Crystal  System  Method  a_iso(¹¹B) [MHz]  ¹¹B anisotropic hyperfine constant b (A∥ = a + 2b) [MHz]  e²qQ/h for ¹¹B [MHz]  Voronoi atomic spin population ρ [electrons]
h-BN  beryllium-for-boron substitution neighboring an aluminum-for-boron substitution (Be_{B}–Al_{B}), at the measured lattice, charge +1, spin 1, about C1 symmetry, nucleus: B with 3 N at 1.42 to 1.44 Å, 1.42 Å from the atom with the most spin  DD-PBE0 on HSE06 geometries  -11.8  1.97  3.86  0.000